Q: What does LDA give for AuSnAs (P3m1)?
A: The density of states within about 0.2 eV of the Fermi level is 0.449 states/eV per atom.

Task: estimate the AM05 result for AuMgBi (R3̄m).
Answer: density of states within about 0.2 eV of the Fermi level 0.417 states/eV per atom